r²SCAN predicts that a sheet of MoTe2 (+1.6% uniaxial strain in its plane, at right angles to a shortest lattice vector) has an electron affinity χ of 4.02 eV.

LAK gives a sheet of TiSn2Se6 (+3% uniaxial strain along a shortest lattice vector) an electron affinity χ of 5.57 eV.

PW91 predicts that a sheet of ordered MoSe0.5S1.5 (+0.8% uniaxial strain along a shortest lattice vector) has an electron affinity χ of 4.07 eV.

r²SCAN predicts that a sheet of CrBr3 has an electron affinity χ of 4.86 eV.

GGA-PBE predicts that a sheet of MnTiCl6 (-1.2% biaxial strain in its plane) has an electron affinity χ of 5.48 eV.

GGA-PBEsol predicts that a sheet of Mo2Te3S (remark: doubtful) has an electron affinity χ of 3.63 eV.

LDA gives a sheet of Sc3SbSe6 (remark: doubtful) an electron affinity χ of 5.32 eV.

r²SCAN gives a sheet of Hf3Zr2S10 an electron affinity χ of 5.18 eV.

GGA-PBE gives a sheet of NiPtO4 (+2% biaxial strain in its plane) an electron affinity χ of 6.76 eV.

GGA-PBE gives a sheet of SnSe (+0.75% biaxial strain in its plane) an electron affinity χ of 3.44 eV.

PBEsol+D3(BJ) gives a sheet of As2O3 an electron affinity χ of 2.30 eV.

GGA-PBE predicts that a sheet of ordered Zr0.5Ti0.5SnS4 (-1.5% biaxial strain in its plane) has an electron affinity χ of 6.26 eV.